PBEsol+DMFT gives the (110) surface of Hf3ZrFe4 (space group P4/mmm, #123) (4.4 Å film) a largest lasting moment of a d shell in the paramagnet of 0.837 μB, a largest instantaneous moment of a d shell of 1.928 μB and a mass enhancement of the quasiparticles of 1.791.
r2SCAN predicts that Au_Ni in Ni2In3 (space group P-3m1, #164) (1 in 12) has a density of states within about 0.4 eV of the Fermi level of 0.314 states/eV per atom.
r2SCAN+SOC predicts that the (10-10) surface of CaBi (space group P6_3/mmc, #194) (8.4 Å film) (remark: doubtful) has a density of states within about 0.2 eV of the Fermi level of 0.337 states/eV per atom.
r2SCAN gives a neutral La interstitial in La12Y3Sc (space group P4/mmm) (32-atom cell) a density of states within about 0.4 eV of the Fermi level of 1.345 states/eV per atom.
LDA+SOC predicts that the (100) surface of WFeIr2 (space group I4/mmm) (3.8 Å film) has a work function of 5.29 eV.
PBEsol predicts that the (100) surface of Zr2PdAl2 (space group P4/mbm, #127) (9.7 Å film) has a calculated band gap of 0.00 eV.
r2SCAN+D3(BJ)-ATM gives Va_Pt× in Ba2Pt6GaGe (space group R-3m, #166) (30-atom cell, from the pure elements) a formation energy of 1.11 eV.
PBEsol+DMFT gives the (11-20) surface of TaNbW4 (space group P-3m1, #164) (4.5 Å film) a largest lasting moment of a d shell in the paramagnet of 0.128 μB, a largest instantaneous moment of a d shell of 1.728 μB and a mass enhancement of the quasiparticles of 1.024.
PBEsol gives Va_La× in La2Pt4CuSi3 (space group C222, #21) (40-atom cell) a density of states within about 0.4 eV of the Fermi level of 0.565 states/eV per atom.
r2SCAN predicts that Pd3NiZn2 (space group Cmmm) (remark: doubtful) has a lowest optical phonon at the zone centre (negative if imaginary) of -264.1 cm⁻¹.
SevenNet-l3i5 (machine-learned potential) predicts that Cd_Al (next to 5 Al and 6 Cu) in η2-AlCu (space group C2/m, #12) (1 in 15) has a substitution energy of 0.45 eV.
r2SCAN gives O substituting for F (next to 1 Hf and 1 Li) in Li2CaHfF8 (space group I-4) (1 in 32) a net spin moment of the cell of 1 μB and a largest spin moment on one atom of 0.819 μB.
PBEsol gives the (11-20) surface of In3GaAsSb3 (space group R3m, #160) (11.2 Å film) an ionization energy of 4.61 eV.
PET-MAD-S 1.6 (machine-learned potential) predicts that Ti_Sc (site 3 of 3) in Sc3InN4 (space group Cmmm, #65) (1 in 12) has a substitution energy of 0.69 eV.
HSE06 gives In_Cu× in AgCu4In (space group F-43m, #216) (24-atom cell, from the pure elements) (remark: doubtful: it includes the strain energy of another functional's geometry) a formation energy of 0.35 eV.
HSE06 predicts that P_O (next to 1 Cu and 2 W) in CuGaW2O8 (space group C2/c, #15) (1 in 32) (remark: doubtful: it includes the strain energy of another functional's geometry) has a substitution energy of 5.19 eV.